DFT results

We ran r2SCAN+rVV10 on the band of the antisymmetric Si-O stretch of O bonded to two Si (one mode per cell) at the reacting site before the step O-SiMe3* + AlMe3 → O-AlMe2* + SiMe4 (earlier: SiMe3(NMe2) binds at O-H and loses NMe2 as HNMe2) on α-cristobalite SiO2(101) surface with 4.9 single silanol groups per nm² (computational cell 1.6 nm² in area) (remark: such values missed their lab check in r2SCAN+rVV10) and found that its harmonic normal-mode frequency is 1085 cm^-1 and its harmonic vibrational frequency upon H-to-D isotopic substitution is 1085 cm^-1.

We ran rev-vdW-DF2 on the band of the O-H stretch of hydrogen-bonded OH bonded to Ga and In (the lower in wavenumber of 2 such; one mode per cell) at the reacting site after the step O-H* + WF6 → O-WF5* + HF on amorphous InGaZnO4 with a surface OH density of 6.9 nm⁻² (computational cell 1.2 nm² in area) (remark: such values missed their lab check in r2SCAN+rVV10; one small patch, and a learned potential made the glass; the product may have lower forms) and found that its harmonic normal-mode frequency is 3101 cm^-1.

We ran PBEsol on the band of the bend of OH bonded to Hf and Zr (mixed with the bend of OH bonded to Zr; the 3rd highest in wavenumber of 3 such; one mode per cell) at the reacting site after the step O-HfCl3* + H2O → O-HfCl2(OH)* + HCl (earlier: HfCl4 binds at O-H and loses Cl as HCl) on hydroxylated monoclinic ZrO2(-111), with 4.5 bridging OH per nm² (1.3 nm² cell) (remark: such values missed their lab check in r2SCAN+rVV10; the product may have lower forms) and found that its harmonic normal-mode frequency is 629 cm^-1.

We ran PBEsol on the band of the antisymmetric C-H stretch of CH3 bonded to N (the lower in wavenumber of 2 such; 2 modes per cell) at the reacting site after the step SiMe3(NMe2) → SiMe3* + NMe2* on clean GaAs(110) (computational cell 1.4 nm² in area) (remark: the product may have lower forms) and found that its harmonic vibrational frequency (intensity-weighted average) is 2874 cm^-1.

We ran r2SCAN+rVV10 on the band of the antisymmetric deformation of CH3 bonded to In and Mo (the higher in wavenumber of 2 such; one mode per cell) at the reacting site after the step InMe3 → InMe2* + Me* on clean Mo(110) (computational cell 1.1 nm² in area) (remark: such values missed their lab check in r2SCAN+rVV10; the product may have lower forms) and found that its harmonic normal-mode frequency is 1416 cm^-1 and its harmonic vibrational frequency upon H-to-D isotopic substitution is 1031 cm^-1.

When the band of the symmetric C-H stretch of CH3 bonded to C (one mode per cell) at the reacting site before the step Et* → CH2=CH2* + H* (earlier: Et is adsorbed alone) on bare Ru(0001) (1.0 nm² cell) is calculated with r2SCAN+rVV10 (remark: such values missed their lab check in r2SCAN+rVV10), the harmonic normal-mode frequency is 2993 cm^-1, the Morse-corrected vibrational frequency is 2863 cm^-1 and the harmonic vibrational frequency upon H-to-D isotopic substitution is 2150 cm^-1.

When the band of the symmetric C-H stretch of CH3 bonded to Si (2 modes per cell) at the reacting site after the step SiMe2(NMe2)2 → SiMe2(NMe2)* + NMe2* on bare α-Al2O3(0001) (1.4 nm² cell) is calculated with PBEsol (remark: such values missed their lab check in r2SCAN+rVV10; other bonds also changed, which the equation doesn't show; the product may have lower forms), the harmonic vibrational frequency (intensity-weighted average) is 2885 cm^-1.

When the band of the Mo-Cl stretch of Cl bonded to Mo (mixed with the Hf-O stretch of O bonded to Hf and Mo; Hf-O stretch of OH bonded to two Hf; 2 modes per cell) at the reacting site after the step O-H* + MoO2Cl2 → O-MoO2Cl* + HCl on hydroxylated monoclinic HfO2(-111) slab carrying 2.3 bridging and 2.3 terminal OH groups per square nanometer (computational cell 1.3 nm² in area) is calculated with rev-vdW-DF2 (remark: such values missed their lab check in r2SCAN+rVV10; the product may have lower forms; less sure, as it couples to atoms that were held), the harmonic vibrational frequency (intensity-weighted average) is 404 cm^-1.

When Mg on Ga's site next to Mn on Ga's site in wurtzite GaN (P63mc) (charge -1, Cs symmetry, local vibrational mode: the 2nd highest of 4, in a phonon gap) is calculated with RPBE at r2SCAN's lattice (remark: its lab check passed, but had no case like this), the mode frequency (harmonic) is 365 cm^-1.

When the band of the symmetric C-H stretch of CH3 bonded to Si (3 modes per cell) at the reacting site after the step SiMe3(NMe2) → SiMe3* + NMe2* on clean Cu(110) (computational cell 1.1 nm² in area) is calculated with rev-vdW-DF2 (remark: such values missed their lab check in r2SCAN+rVV10; the product may have lower forms), the harmonic vibrational frequency (intensity-weighted average) is 2903 cm^-1.

We ran r2SCAN on the H-As pair (H_i–As_Ge) in rutile germanium dioxide (P42/mnm, tetragonal) (charge 0, C1 symmetry, local vibrational mode: the highest of 2, mainly a stretch of O-H) and found that its mode frequency (harmonic) is 3413 cm^-1, its harmonic LVM frequency ω after D-for-H substitution at the defect is 2484 cm^-1 and its harmonic vibrational frequency with ¹⁸O substituted for ¹⁶O at an O site 0.98 Å from the defect H atom is 3402 cm^-1.

We ran HSE06 on Cl on Se's site next to Mo on W's site in 2H-WSe2 (P63/mmc) (2H polytype, at the measured lattice, charge +1, Cs symmetry, local vibrational mode: the only one) and found that its mode frequency (harmonic) is 343 cm^-1.

When the band of the wag of CH2 bonded to C and N (mixed with the umbrella of CH3 bonded to C; 4 modes per cell) at the reacting site after the step Hf(NEtMe)4 → Hf(NEtMe)3* + NEtMe* on bare Ge(100), with buckled dimers (p(2×2)) (1.3 nm² cell) is calculated with r2SCAN+rVV10 (remark: the product may have lower forms), the harmonic vibrational frequency (intensity-weighted average) is 1372 cm^-1.

We ran PBEsol on the band of the up-and-down vibration of H bonded to three Co (one mode per cell) at the reacting site after the step aniline → NHPh* + H* (aniline dissociates at a bond to H) on bare Co(0001) (0.8 nm² cell) (remark: such values missed their lab check in r2SCAN+rVV10; the product may have lower forms) and found that its harmonic normal-mode frequency is 1168 cm^-1.

We ran rev-vdW-DF2 on the band of the N-H stretch of weakly hydrogen-bonded NH bonded to Al and Hf (one mode per cell) at the reacting site after the step N-H* + Hf(NMe2)4 → N-Hf(NMe2)3* + HNMe2 on AlN(10-10) surface with each top-layer Al capped by one NH2 and each top-layer N by one H (computational cell 0.9 nm² in area) (remark: the product may have lower forms) and found that its harmonic normal-mode frequency is 3294 cm^-1.

When the band of the Zn-C stretch of CH3 bonded to Zn (one mode per cell) at the reacting site after the step Zn(CH3)2(g) + H* → ZnCH3* + CH4(g) (at a surface P atom; with one H on each dimer) on H-covered In0.5Ga0.5P(001)-2×2 (1.3 nm² cell) is calculated with PBEsol (remark: the product may have lower forms), the harmonic normal-mode frequency is 581 cm^-1.